First-principles data

Calculations on Sr substituting for Ba in Ba2Pd3AuIn4 (No. 21) (1 in every 6 substituted) with r²SCAN (remark: doubtful: it includes the strain energy of another functional's geometry) yield an energy of substitution of 0.05 eV.
Calculations on Sn substituting for Fe (next to 8 Fe) in Fe11Si5 (No. 221) (doped with 4.55% tin) with PBEsol+DMFT yield a maximum long-time d-shell magnetic moment in the paramagnetic phase of 2.390 μ_B and a maximum instantaneous local moment of a d shell of 2.638 μ_B.
With HSE06, we obtain for a Zr5Ti4Ir4(101) slab (No. 87) (7.9 Å slab) a calculated band gap E_g of 0.00 eV.
Calculations on an Y2GaSi2(100) slab (No. 71) (4.0 Å slab) with GGA-PBEsol yield a surface energy per unit area of 1.36 J/m^2.
With r2SCAN+SOC, we obtain for a Hf6Zr2N(111) slab (No. 225) (10.3 Å slab) a work function φ of 4.54 eV.
With HSEsol, we obtain for a (101) thin film of Y3Rh2Sn (slab thickness of about 10 Å, indexed in the ordered cell, Rh atoms nearest the surface replaced with Ir) a calculated band gap E_g of 0.00 eV.
Calculations on a neutral Sb vacancy in NpSbSe (P4/nmm) (24-atom cell, from the pure elements) with SevenNet-0 (machine-learned potential) yield a formation enthalpy of 0.52 eV.
Calculations on BaCu4As2 (R-3m) with WC yield a density of states within about 0.2 eV of the Fermi energy of 0.292 states/eV per atom.
Calculations on a sheet of ScSiTe3 (P-31m) (2 layers) with r2SCAN+rVV10 yield an E_vac − E_CBM of 4.77 eV.
With GGA-PBEsol, we obtain for Sc5IrIn4 (No. 123) (remark: doubtful: the k-mesh, or the interpolation on it, may be too coarse) a density of states within about 0.2 eV of the Fermi energy of 0.635 states/eV per atom.
With HSE06, we obtain for a CaCu4Zn4(101) slab (No. 87) (7.6 Å slab) (remark: doubtful: it includes the strain energy of another functional's geometry) a surface energy per unit area of 1.04 J/m^2.
Calculations on Fe substituting for vanadium in UV2O6 (No. 162) (1 in every 6 substituted) with HSE06 yield a total spin moment per cell of 15 μ_B and a maximum site-projected spin moment of 4.043 μ_B.